DFT results

monoclinic PbCuCoF₆ (#15) was studied in r2SCAN+U, where its hole mass (at 6° from a) equals 14 m_e.